Simulation summary

We ran r2SCAN-D4/SMD//B3LYP-D4 on the cleavage of the Ge–Ge bond in Ge(GeH3)2F-GeH3 (Ge cluster model) by F⁻ in aqueous solution (3 further explicit waters, etchant at 1 mol/L, associative path) (remark: this method missed its lab check; ωB97M-V's barriers for Ge and SiGe are far above those from measured etch rates) and found that its ΔG‡(25 °C, largest rise from reactants or any earlier minimum) is 119.2 kJ mol⁻¹ and its lg(k/s⁻¹) per bond from Eyring theory at 25 °C and c(etchant) = 1 mol/L is -8.1.

We ran ωB97M-V/C-PCM//B3LYP-D4 on the aqueous cleavage of the Ga-O bond of Ga(OH)2(H2O)-OSn(OH)3 (a cluster model of an oxide of In, Ga, Zn or Sn, such as IGZO or ITO) by water (3 further explicit waters, in pure water, hydrolysis) (remark: this method missed its lab check; the metal has fewer neighbors than in many solids, so may react far more easily than its film; the metal may hold too few waters; ωB97M-V's barriers on metals are below measured ones; forms with a further bridge, which can be much lower, were left out) and found that its ΔG‡(25 °C, largest rise from reactants or any earlier minimum) is 28.6 kJ mol⁻¹ and its log10 of the reaction rate per bond in 1/s from the Eyring equation for pure water at 25 °C is 7.8.

We ran r2SCAN-D4/SMD//B3LYP-D4 on the aqueous cleavage of the Hf-O bond of Hf(OH)3-OAl(OH)2(H2O) (a cluster model of doped or mixed HfO2) by OH⁻ (3 further explicit waters, etchant at 1 mol/L, hydrolysis) (remark: this method missed its lab check; the metal has fewer neighbors than in many solids, so may react far more easily than its film; the metal may hold too few waters; ωB97M-V's barriers on metals are below measured ones; forms with a further bridge, which can be much lower, were left out) and found that its ΔG‡(25 °C, largest rise from reactants or any earlier minimum) is 39.8 kJ mol⁻¹ and its lg(k/s⁻¹) per bond from Eyring theory at 25 °C and c(etchant) = 1 mol/L is 5.8.

We ran ωB97M-V/C-PCM//B3LYP-D4 on the aqueous cleavage of the Si-O bond of Si(CH3)3-OSi(OH)3 (a cluster model of a silylated oxide or low-k film) by two HF (3 further explicit waters, etchant at 1 mol/L, its parts already together, direct path with no adduct) (remark: this method missed its lab check) and found that its ΔG‡(25 °C, largest rise from reactants or any earlier minimum) is 107.1 kJ mol⁻¹ and its common logarithm of the transition-state theory (TST) rate per bond per second with 1 molar pre-associated etchant at 25 °C is -6.0.

When Si–O bond cleavage in Si(OSiH3)2(OH)-OSiH3 (a cluster model of SiO2) by aqueous NH2OH attacking through its O atom (3 further explicit waters, etchant at 1 mol/L, an alternative to the lowest path found, associative path) is calculated with LC-ωPBE-D3(BJ)/SMD//B3LYP-D4 (remark: this method missed its lab check), the ΔG‡(25 °C, largest rise from reactants or any earlier minimum) is 91.6 kJ mol⁻¹.

When the Si-N cleavage reaction in the SiN_x wet etch by aqueous H3PO4 (model cluster SiH(OH)2-NHSiH3) (3 further explicit waters, etchant at 1 mol/L, associative path) is calculated with ωB97M-V/C-PCM//B3LYP-D4 (remark: this method missed its lab check; ωB97M-V's Si-N barriers are far below those from measured etch rates), the ΔG‡(25 °C, largest rise from reactants or any earlier minimum) is 49.8 kJ mol⁻¹ and the lg(k/s⁻¹) per bond from Eyring theory at 25 °C and c(etchant) = 1 mol/L is 4.1.

When B–O bond rupture in the monoanion [BF3-OH]⁻ on reaction with HF in aqueous medium (3 further explicit waters, etchant at 1 mol/L, direct path with no adduct) is calculated with LC-ωPBE-D3(BJ)/SMD//B3LYP-D4 (remark: this method missed its lab check), the ΔG‡(25 °C, largest rise from reactants or any earlier minimum) is 119.7 kJ mol⁻¹ and the lg(k/s⁻¹) per bond from Eyring theory at 25 °C and c(etchant) = 1 mol/L is -8.2.

We ran PBE0-D3(BJ)/SMD//B3LYP-D4 on water-induced Si–F bond scission in the Si(SiH3)3–F cluster model of post-halogen-etch Si in aqueous media (6 further explicit waters, in pure water, associative path) (remark: this method missed its lab check) and found that its ΔG‡(25 °C, largest rise from reactants or any earlier minimum) is 56.9 kJ mol⁻¹ and its log10 of the reaction rate per bond in 1/s from the Eyring equation for pure water at 25 °C is 2.8.